{"formula": "tetragonal GaSnTe2", "sg": "P4/mmm", "case": "neutral v_Ga defect, periodic cell with 32 atoms", "xc": "r2SCAN", "average outward displacement of the defect's nearest neighbors [Å]": 0.155, "largest host-atom relaxation distance [Å]": 0.181}
{"formula": "hexagonal NbWC2", "sg": "P-6m2", "case": "neutral v_W defect, periodic cell with 32 atoms", "xc": "r2SCAN", "average outward displacement of the defect's nearest neighbors [Å]": 0.013, "largest host-atom relaxation distance [Å]": 0.141}
{"formula": "cubic ReO3", "sg": "Pm-3m", "case": "neutral O vacancy, 32-atom cell", "xc": "r2SCAN", "average outward displacement of the defect's nearest neighbors [Å]": 0.006, "largest host-atom relaxation distance [Å]": 0.080}
{"formula": "CaInAl2As", "sg": "P3m1", "case": "neutral As-on-Ca antisite, 30-atom cell", "xc": "PBE", "average outward displacement of the defect's nearest neighbors [Å]": -0.118, "largest host-atom relaxation distance [Å]": 0.268}
{"formula": "rhombohedral ordered PbS0.5Se0.5", "sg": "R-3m", "case": "neutral Se_Pb defect, periodic cell with 28 atoms", "xc": "PBE", "average outward displacement of the defect's nearest neighbors [Å]": 0.060, "largest host-atom relaxation distance [Å]": 0.167}
{"formula": "C15 ZrNi2", "case": "neutral Ni_Zr defect, periodic cell with 24 atoms", "xc": "PBE", "average outward displacement of the defect's nearest neighbors [Å]": -0.049, "largest host-atom relaxation distance [Å]": 0.351}
{"formula": "orthorhombic SnGeSi2O8", "sg": "Pmmm", "case": "neutral v_Si defect (site 2 of 2), periodic cell with 36 atoms", "xc": "PBEsol", "average outward displacement of the defect's nearest neighbors [Å]": 0.174, "largest host-atom relaxation distance [Å]": 0.241}
{"formula": "cubic titanium orthosilicate", "sg": "F-43m", "case": "neutral v_Ti defect, periodic cell with 24 atoms", "xc": "PBE", "average outward displacement of the defect's nearest neighbors [Å]": 0.135, "largest host-atom relaxation distance [Å]": 0.759}
{"formula": "HfNbCN", "sg": "R3m", "case": "neutral Hf vacancy, 28-atom cell", "xc": "PBE", "average outward displacement of the defect's nearest neighbors [Å]": 0.069, "largest host-atom relaxation distance [Å]": 0.166}
{"formula": "D022 NbPd3", "sg": "I4/mmm", "case": "neutral v_Nb defect, periodic cell with 36 atoms", "xc": "PBEsol", "average outward displacement of the defect's nearest neighbors [Å]": 0.003, "largest host-atom relaxation distance [Å]": 0.045}
{"formula": "orthorhombic ordered CdS0.875Se0.125", "sg": "Cmmm", "case": "neutral v_Cd defect (site 4 of 4), periodic cell with 32 atoms", "xc": "r2SCAN", "average outward displacement of the defect's nearest neighbors [Å]": 0.115, "largest host-atom relaxation distance [Å]": 0.125}
{"formula": "RbBe2BO3F2", "sg": "R32", "case": "neutral Be vacancy, 36-atom cell", "xc": "PBE", "average outward displacement of the defect's nearest neighbors [Å]": 0.171, "largest host-atom relaxation distance [Å]": 0.366}